First-principles data

ScCoBN (space group P4/nmm), (100) slab, 8.2 Å slab / PET-OMat-S (machine-learned potential) / surface energy γ 2.09 J/m²
Ti5Ir6Zn (space group C2/m), Zn_Ti^{×} (site 3 of 3), relative to the pure elements, supercell of 24 atoms / HSE06 (remark: doubtful: it includes the strain energy of another functional's geometry) / E_form 0.08 eV
YPt6Ga (space group P4/mmm), Cu_Pt (next to 2 Ga, 8 Pt and 2 Y), 1 of 24 replaced / r2SCAN / substitutional energy 0.28 eV
Y8GaP3Se4 (space group R-3m), Te_Se (site 2 of 2), 1 of 8 replaced / PBEsol / substitutional energy 1.09 eV
PdAu2In (space group I-4m2) / HSE06 (remark: doubtful: it includes the strain energy of another functional's geometry) / formation energy from the elements -0.37 eV/atom
AgAl6 (space group R-3m) / PET-MAD-S 1.6 (machine-learned potential) / lowest zone-centre optic mode frequency (negative when imaginary) 54.12 cm⁻¹
Sc4Pt3Ga (space group R-3m), (11-20) surface, 9.3 Å film / HSE06 / theoretical energy gap 0.00 eV
MgFeCr4O8 (space group Imm2), V_Cr^{×} (site 2 of 2), relative to the pure elements, supercell of 28 atoms / HSE06 (remark: doubtful: it includes the strain energy of another functional's geometry) / E_form 6.04 eV
ordered Cs1.5Na1.5As (space group R-3m), Pb_Na, 1 of 12 replaced / PBEsol (remark: doubtful: the moment doesn't fit the electron count, so bands are partly filled on this k-mesh) / cell spin magnetic moment 2.75 μB / largest local spin magnetic moment μ_spin 0.404 μB
La2GeS5 (space group Pbam), V_Ge^{×}, relative to the pure elements, supercell of 32 atoms / r2SCAN+rVV10 / E_form 2.87 eV
PtPd4Ni4 (space group I4/mmm), Fe_Ni, 1 of 12 replaced / SevenNet-0 (machine-learned potential) / substitutional energy -0.24 eV
LaTiSb2 (space group P4/nmm), V_La^{×}, relative to the pure elements, supercell of 32 atoms / PET-MAD-S 1.6 (machine-learned potential) / E_form 3.53 eV
InGeS3 (space group P-31m) / rVV10 / electron effective mass m* 0.15 m₀
Pd3NiSe6 (space group R3), S_Se (site 1 of 2), 1 of 24 replaced / mBEEF (remark: doubtful) / DOS near EF (about ±0.4 eV) 0.472 states/eV per atom
InSb, slab cut parallel to the (110) plane, roughly 8 angstroms thick / r2SCAN / WF 4.84 eV
Nb6CS7 (space group Pm), far pair / r2SCAN / theoretical HOMO-LUMO gap 0.000 eV
ordered Hf0.75Zr0.25O2 (space group I-42m), Bi_Zr, 1 of 5 replaced / DD-r2SCANH / theoretical maximum gap around the Fermi energy 3.579 eV / theoretical HOMO-LUMO gap 1.708 eV / cell spin magnetic moment 1 μB / largest local spin magnetic moment μ_spin 0.195 μB
quartz-type GeO2, Fe_Ge, 1 of 9 replaced / HSE06 / unit-cell parameter a 5.079 Å / unit cell dimension c 5.742 Å / average distance from the dopant site to its 4 nearest neighbors 1.762 Å / volume change per atom 1.601 %
Sr4RuGaO8 (space group Cmmm), Na substituting for Sr (site 2 of 2), 25% Na / vdW-DF (remark: not the ground state) / cell spin magnetic moment 2 μB / largest local spin magnetic moment μ_spin 1.218 μB
ordered In0.25Ga0.75Se (space group Pmm2), I_Se (site 2 of 4), 1 of 16 replaced / HSE06+D3(BJ) (remark: doubtful: it includes the strain energy of another functional's geometry) / substitutional energy 1.45 eV
Y2Sb (space group I4/mmm), Bi_Sb, 1 of 10 replaced / r2SCAN+D3(BJ)-ATM+SOC (remark: doubtful: it includes the strain energy of another functional's geometry) / substitutional energy 0.72 eV
Zr5TaSb2 (space group C2/c) / r2SCAN / unit-cell parameter a 12.59 Å / b lattice parameter 11.25 Å / unit cell dimension c 5.654 Å
Zr3Sc5Pb8 (space group Cm) / SCAN (remark: doubtful: it includes the strain energy of another functional's geometry) / formation energy from the elements -0.42 eV/atom
ordered In0.75Al0.25Sb (space group C2/m), (100) slab, 14.0 Å slab / PBEsol (remark: doubtful: the cells may differ in a second way, such as a distortion that only some of them made, so their differences needn't come from the stated change) / WF 4.03 eV